Simulation summary

crystal & symmetry & case & method & remark & highest-frequency Γ mode without LO–TO splitting [cm⁻¹] \\
\hline
Cs$_2$InScS$_4$ & P$\bar{3}$m1 & - & HSE06 & without LO-TO splitting & 347 \\
NiAu$_2$In$_4$ & R$\bar{3}$m & - & PBEsol & without LO-TO splitting & 226 \\
RbSiH2 & C2 & +2% biaxial strain in the (100) plane & PBEsol & without LO-TO splitting & 1873 \\
Cu3Au-type VPt$_3$ & - & +1.5% axial strain in the [001] direction & HSE06 & without LO-TO splitting & 202 \\
Zn$_6$SeTe$_5$ & Pmm2 & - & r2SCAN & without LO-TO splitting & 211 \\
Ba$_4$BiSb$_3$O$_{10}$ & P1 & - & r2SCAN & without LO-TO splitting & 657 \\
NaHS (sodium sulfhydrate) & I4/m & (001) in-plane biaxial strain of -1.2% & PBEsol & without LO-TO splitting & 2270 \\
BeZn2Te3 & P3m1 & at 1.5 GPa & HSE06 & without LO-TO splitting & 485 \\
VWRhNi & Pmmm & same cell size and shape as VWRhPt & PBEsol & without LO-TO splitting & 225 \\
KCuH$_2$ & C2/m & - & PBEsol & without LO-TO splitting & 1386 \\
Fr2Ga2P2O & C2/m & - & HSE06 & without LO-TO splitting & 654 \\
CdZn$_2$SeTe$_2$ & P2 & -1.2% axial strain in the [010] direction & PBEsol & without LO-TO splitting & 207 \\